[DFT (r2SCAN)] NpS2 (Fm-3m): volumetric mass density = 7.31 g cm⁻³, formation energy with respect to competing phases = -9 meV/atom, cohesive energy = 5.29 eV atom⁻¹
[r²SCAN+rVV10] Hg2CdO2(SO4) (P-1): volumetric mass density = 7.40 g cm⁻³, formation energy with respect to competing phases = -22 meV/atom, cohesive energy = 3.45 eV atom⁻¹